| Compound | Case | Functional | Remark | Effective number of nearest neighbors around Sr | Greatest distance of any Sr atom from its ideal site [angstrom] | Average bond length at the Ti sites [angstrom] | Shortest Ti bond length [angstrom] | Effective number of nearest neighbors around Ti | Greatest distance of any Ti atom from its ideal site [angstrom] |
|---|---|---|---|---|---|---|---|---|---|
| perovskite (CaTiO₃)_8 containing 1 Ca-site Sr and 1 Ti-site Zr | SQS, no configurational averaging, zero stress, space group: P1 | r2SCAN+rVV10 | not checked against measurements | 8.7 | 0.10 | 1.953 | 1.872 | 5.8 | 0.11 |